With DFT (PBEsol), we obtain for F diffusion along the coincidence interface of Ru(0001) with Si-terminated 3C-SiC(111) (4:3 coincidence cell, rotation angle 30°, SiC strained by 1.4% and 1.4%) (remark: the same calculation in r2SCAN missed its lab check; an idealized interface; not relaxed in its magnetic state) a migration barrier of the F_Ru–V_Ru complex in the [2$\bar{1}$$\bar{1}$0] direction of 2.36 eV and a migration barrier of the F_Ru–V_Ru complex in the [01$\bar{1}$0] direction of 2.36 eV.